According to HSE06 on r²SCAN geometries, a Zn atom (neighbours O at 1.83, 1.85 and 1.99 Å; nearest metal Ga at 2.75 Å; 2.39 Å from the defect) at an O vacancy (charge +2; the missing O was bonded to 1 Ga and 2 Zn; nearest metals Zn at 2.4 Å, Zn at 2.5 Å, Ga at 3.0 Å, Zn at 3.6 Å and Zn at 3.6 Å) in amorphous InGaZnO_x (In/Ga/Zn molar ratio 1/1/2) (remark: such values missed their lab check; a learned potential made the glass; the sign means little, as η is near 1) has a quadrupole coupling C_Q of ⁶⁷Zn of 49.8 MHz and a field-gradient asymmetry η of 0.90.
According to rev-vdW-DF2, the band of the C-H stretch of CH3 bonded to N (the higher in wavenumber of 2 such; 3 modes per cell) at the reacting site after the step O-H* + SiMe2(NMe2)2 → O-SiMe(NMe2)2* + CH4 on OH-terminated amorphous SiO$_{2}$ (4.1 OH nm⁻²) (supercell cross-section 1.5 nm²) (remark: one small patch, and a learned potential made the glass; the product may have lower forms) has a mean length of the stretching bonds of 1.104 Å.
At the r²SCAN ΔSCF on r²SCAN+rVV10 geometries level, a surface Ru atom (bonded to O and 9 Ru, and to C of the adsorbate; 1.0 Å below the adsorbate-free surface's top heavy atom; one of 2 alike) beside reacted AlMe3 (split into C2H6Al (on O and Ru) and CH3 (on Ru)) on Ru(0001) with a quarter monolayer of atomic oxygen adsorbed at hcp hollows in a (2×2) arrangement (adsorbed at a surface density of 0.99 × 10¹⁴ per cm²) (remark: its lab check passed, but had no case like this; other products may be lower) shows a core-level Ru 3d5/2 binding energy (from the Fermi level, calibrated to one measured line) of 280.10 eV, a core-level Ru 3d5/2 binding-energy shift (relative to the substrate's own line) of 0.11 eV, an initial-state part of the Ru 3d5/2 shift (relative to the substrate's own line) of 0.18 eV and a final-state (screening) part of the Ru 3d5/2 shift (relative to the substrate's own line) of -0.07 eV.
At the rev-vdW-DF2 level, O diffusing outward at the Cu(110) surface (θ_O = 1.8 nm⁻², IS: lowest subsurface minimum at depth ≤ 2.15 Å, FS: lowest on-surface minimum) shows an overall barrier (without zero-point energy) of 0.39 eV, a zero-point correction to the barrier of -0.02 eV and a rate prefactor (300 °C) of 6.5e+12 s⁻¹.
According to ωB97X-D3(BJ), gaseous Sc(SH) (name: (sulfanyl)scandium) (remark: a ground state's spin is unsure) has a harmonic wavenumber (mode 1 of 3 in ascending order) of 372 cm-1, a harmonic wavenumber (mode 2 of 3 in ascending order) of 475 cm-1 and a harmonic wavenumber (mode 3 of 3 in ascending order) of 2679 cm-1.
At the HSE06 on r²SCAN geometries level, an In atom (with a share of the trapped electrons; neighbours O at 2.17 and 2.22 Å; nearest metal Zn at 3.21 Å; 3.54 Å from the defect) at interstitial H (charge -1; as a hydroxyl; nearest metals Ga at 2.4 Å, Ga at 2.5 Å, Zn at 2.5 Å, Zn at 3.2 Å and In at 3.4 Å) in a-InGaZnO$_{4}$ at a low density of 4.75 g/cm³ (remark: such values missed their lab check, which had only other elements; a learned potential made the glass; metals trap two of the electrons, and in HSE06 such forms are almost never as stable as charge +1; includes a lasting rearrangement of the glass) shows a quadrupole coupling C_Q of ¹¹⁵In of -421 MHz and a field-gradient asymmetry η of 0.86.
At the transition-state theory on ωB97M-V//r²SCAN+rVV10 level, trimethoxy(phenyl)silane adsorbed on amorphous HfO2 with 6.7 OH per nm² (1.19 nm² cell, gas at 10 Pa) (remark: not checked against measurements; includes a surface proton's move; one patch of a glass that a learned potential made) shows a log10 of the equilibrium fractional coverage by the intact molecule, ignoring reactions (250 °C) of -2.0.
According to transition-state theory on optB88-vdW//r²SCAN+rVV10, the reaction [C5H7O2]* + Ru(C6H6)(chd) → [C5H7O2]Ru(C6H6)* + chd (Ru(C6H6)(chd) = (benzene)(1,3-cyclohexadiene)ruthenium) at a full inhibitor layer of acetylacetone (enol) (bound by Hacac → C5H7O2* + ½ H2; 3.4 per nm²), less one molecule per cell, on clean TiN(100) (lateral cell area 1.78 nm², under 10 Pa of gas) (remark: not checked against measurements; a higher saddle may lie on the way; a spectator ligand has slipped on or left its metal; from a constrained structure, not a true saddle; its electronic state is in doubt; the separated products may be too high; with estimated vibrations) has a log10 of the net rate per site in s⁻¹, ignoring competing reactions (150 °C) of -28.4, a log10 of the net rate per site in s⁻¹, ignoring competing reactions (250 °C) of -23.1 and a log10 of the net rate per site in s⁻¹, ignoring competing reactions (350 °C) of -19.6.